Computed values

## Ge-IV(110) slab, H-terminated 7.4 Å slab
DFT (PBEsol) results
conduction band minimum below the vacuum level: 3.86 eV

## Ga$_{3}$PAs$_{2}$(100) slab (Pmn2$_{1}$), 4.0 Å thin film
PBEsol+D3(BJ) results
conduction band minimum below the vacuum level: 3.58 eV